We ran r2SCAN+rVV10 on Tl<sub>3</sub>La<sub>2</sub>NpSe<sub>6</sub> in C2/m and found that its electron effective mass for density of states calculations is 3.0 m0, its effective density of states at the conduction band edge at room temperature is 1.3e+20 per cm³, its gap to the next-higher conduction band in the same spin channel is 0.04 eV, its effective mass of holes is 11 m0, its hole density-of-states effective mass is 7.0 m0 and its effective DOS N<sub>v</sub> (T = 300 K) is 4.7e+20 per cm³.

We ran r²SCAN on CaCuSn in Pnma and found that its 3d-projected local density of states at the Fermi level per eV per calcium atom is 0.38, its 3d-projected local density of states at the Fermi level per eV per copper atom is 0.14, its 5s-projected local density of states at the Fermi level per eV per tin atom is 0.022 and its 5p-projected local density of states at the Fermi level per eV per tin atom is 0.68.

We ran r²SCAN on Nb<sub>3</sub>W<sub>4</sub>Mo in P4/mmm and found that its theoretical electronic band gap is 0.0 eV.

We ran r²SCAN on Mg<sub>8</sub>Co in I4/mmm and found that its volume dependence of the magnetic moment, ∂ln m/∂ln V is 0.58 and its inverse volume compressibility is 41.0 GPa.